Calculated properties

Compound; Symmetry; Method; Heat of formation [eV/atom]
NdGaSb2; C2221; r²SCAN+rVV10; -0.78
KAcO2; I41/amd, No. 141; r2SCAN meta-GGA; -2.74
Cs2RbGaF6; Fm-3m, No. 225; r2SCAN meta-GGA; -3.07
KLi2BAs2; I4/mmm, No. 139; r²SCAN+rVV10; -0.50
RbGa(SeO4)2; P321; r2SCAN meta-GGA; -1.17
Re3H; P6322, No. 182; r2SCAN meta-GGA; 0.02
SrAlNbO5; C2/c, No. 15; r2SCAN meta-GGA; -3.22
Cd2Sb3I; C2/c, No. 15; r²SCAN+rVV10; -0.22